Computed values

InGaZnO<sub>4</sub> in the amorphous state, O atom (bonded to 2 In and 2 Zn; 3.12 Å from the defect) at an O vacancy holding one H (charge -1; as H on metal; the missing O was bonded to 2 Ga and 1 Zn; nearest metals Ga at 1.9 Å, Zn at 2.5 Å, Ga at 2.9 Å, Ga at 3.1 Å and In at 3.6 Å) / r2SCAN (remark: such values missed their lab check; a learned potential made the glass; metals trap two of the electrons, and in HSE06 such forms are almost never as stable as charge +1; includes a lasting rearrangement of the glass; the sign means little, as η is near 1) / nuclear quadrupole coupling constant C_Q of ¹⁷O 2.16 MHz / quadrupolar asymmetry 0.99